{"formula": "hexagonal Hg3STe2", "sg": "P63mc", "xc": "Stillinger-Weber (force field)", "remark": "without LO-TO splitting", "highest phonon wavenumber at q = 0 (without LO–TO splitting) [cm^-1]": 320}
{"formula": "tetragonal CaLa2Zn", "sg": "P4/mmm", "case": "-0.8% equibiaxial strain in (100)", "xc": "r2SCAN", "lowest q = 0 optical phonon frequency ν_opt (minus sign if imaginary) [cm^-1]": 70.09}
{"formula": "rhombohedral GaLaPdSn", "sg": "R3m", "xc": "PET-OMAD-S (machine-learned potential)", "V/N [Å³ per atom]": 22.6}
{"formula": "monoclinic CdI4Ta", "sg": "C2/m", "xc": "r²SCAN+D3(BJ)", "electronic DOS in a window of about ±0.2 eV centered on the Fermi energy [states/eV per atom]": 0.626}